Calculated properties

compound  space group  system  functional  average of the 6 shortest interatomic distances from the Ta site [Å]
Li5TaO5  C2/m  -  PBEsol  1.987
ZrTaF6  Fm-3m, cubic  at the lattice parameters of ZrVF6  PBE  2.026
HfTi2TaN4  P2/m, monoclinic  -  PBE  2.204
W3TaO8  P2/m  -  PBE  2.060
W3TaS2Se6  Pm, monoclinic  -  PBE+D3(BJ)  2.530
Hf2TiTaO8  P2/m, monoclinic  -  PBE  2.042
W2Ta2Se7Te  Pm  -  r2SCAN+D3(BJ)  2.596
W2Ta2SeTe7  Pm  -  rev-vdW-DF2  2.763
Hf2TaS3Te3  Cm, monoclinic  -  rev-vdW-DF2  2.657
TaTi2Se6  C2/m, monoclinic  -  r2SCAN+rVV10  2.581
Hf2TaCN2  Pm, monoclinic  -  PBEsol  2.236